- zirconium diselenide, two-dimensional structure, uniaxial ε = +1.2% along the shortest lattice translation: DFT-PBE energy relative to the unstrained cell 1.115 meV/atom, uniaxial stress, positive in tension 0.720 N/m
- O5SnW (Amm2, No. 38): DFT-PBE formation energy -1.70 eV/atom